| Compound | Symmetry | System | Theory | Remark | ΔEf [eV] |
|---|---|---|---|---|---|
| GeSiSn₂ | Cm | neutral Ge-on-Si antisite defect (Ge_Si) (site 1 of 3), vs. pure elements, 24 atoms/cell | DFT-LDA | doubtful: it includes the strain energy of another functional's geometry | -0.18 |
| Bi₂GeMnS₆ | R3 | neutral Bi-site vacancy (V_Bi) (site 1 of 2), vs. pure elements, 30 atoms/cell | GGA-PBEsol | not the ground state | 1.75 |
| Rb3As2 | C2/c | neutral H interstitial, 30-atom cell, As-rich | r²SCAN+SOC | doubtful: it includes the strain energy of another functional's geometry | -0.28 |
| AsCuO₄ | C2/c | neutral Cu-on-As antisite defect (Cu_As), vs. pure elements, 36 atoms/cell | MACE-MPA-0 (machine-learned potential) | - | 5.41 |
| LaN₂OTa | Pbcm | neutral Ta-site vacancy (V_Ta), vs. pure elements, 40 atoms/cell | HSE06 hybrid DFT | doubtful: it includes the strain energy of another functional's geometry | 14.80 |
| Ca3ZnAl3Ge2 | P-62m | neutral Al-on-Ge antisite, 27-atom cell, from the pure elements | HSE06 hybrid DFT | doubtful: it includes the strain energy of another functional's geometry | 0.98 |
| Ba4SiGe | R-3m | neutral Ba vacancy (next to 1 Ge and 3 Si), 24-atom cell, from the pure elements | GGA-PBEsol | - | 1.93 |
| CoGa₄LaRh₂ | R3̄m | neutral Rh-site vacancy (V_Rh), vs. pure elements, 32 atoms/cell | MACE-MPA-0 (machine-learned potential) | - | 1.63 |
| manganese hexafluorotitanate (MnTiF₆) | R3̄ | neutral native Ti interstitial (Tiᵢ), vs. pure elements, 32 atoms/cell | GAM | doubtful: it includes the strain energy of another functional's geometry | 0.53 |
| Zn6SeTe5 | Cm | neutral Te vacancy (site 5 of 5), 36-atom cell, from the pure elements | GGA-PBEsol | - | 2.99 |
| yttrium(III) selenide (Y₂Se₃) | C2/m | neutral Y-site vacancy (V_Y) (site 1 of 3), 30-atom host supercell, Se-rich regime | TM | doubtful: it includes the strain energy of another functional's geometry | 3.56 |
| Mo₃Se₇TeW | Pm | neutral Se-site vacancy (V_Se) (site 7 of 7), vs. pure elements, 24 atoms/cell | rev-vdW-DF2 | doubtful: it includes the strain energy of another functional's geometry | 2.94 |
| AgF₆RhTl | P312 | neutral native Tl interstitial (Tlᵢ), vs. pure elements, 27 atoms/cell | r2SCAN meta-GGA | - | -2.33 |
| V3P | I-4 | neutral H interstitial, 32-atom cell, from the pure elements | HSE06 hybrid DFT | doubtful: it includes the strain energy of another functional's geometry | -0.28 |
| As₄Ca₂CuPt₃ | P4̄m2 | neutral As-site vacancy (V_As) (site 1 of 3), vs. pure elements, 30 atoms/cell | OFR2 | doubtful: it includes the strain energy of another functional's geometry | 0.85 |
| LaIrSiP | P4/nmm | neutral P vacancy, 32-atom cell, from the pure elements | DFT-LDA | doubtful: it includes the strain energy of another functional's geometry | 1.94 |